Calculated properties

Q: What does r2SCAN give for Sn-doped InGaZnO4 (R3m, 25% of Zn sites substituted, 3.1×10²¹ cm⁻³) (crystal with Ga and Zn in separate layers, periodic array of neutral dopants, at the undoped r2SCAN lattice, a competing form, site symmetry 3m) (remark: not checked against measurements)?
A: The energy relative to the preferred form with site symmetry m is 0.05 eV, the mean Sn nearest-neighbour bond length is 2.177 Å, the shortest bond length around Sn is 2.168 Å, the longest Sn nearest-neighbor bond length is 2.205 Å and the off-centre displacement of tin is 0.03 Å.

Task: estimate the r2SCAN result for W-doped MgZnO2 (Pmc2₁) with 3.12% of the Mg sites replaced by W (6.6×10²⁰ cm⁻³) (ordered alloy, periodic array of neutral dopants, at the undoped r2SCAN lattice, a competing form, site symmetry m) (remark: not checked against measurements).
Answer: energy relative to the preferred form with site symmetry m 0.04 eV, mean W nearest-neighbour bond length 2.034 Å, shortest bond length around W 1.923 Å, longest W nearest-neighbor bond length 2.345 Å, off-centre displacement of tungsten 0.40 Å and total magnetic moment per dopant 2 μB